With PBEsol, we obtain for the band of the O-H stretch of weakly hydrogen-bonded OH bonded to Si (the lower in wavenumber of 2 such; one mode per cell) at the reacting site before the step O-H* + Hf(OEt)4 → O-Hf(OEt)3* + EtOH on hydroxylated (101) face of α-cristobalite SiO2 with 4.9 OH nm⁻² present as single silanols (slab model with a cell area of 1.6 nm²) (remark: not checked against measurements; rough, from few k-points) an in-plane infrared intensity Ix + Iy per cell of 540 km/mol.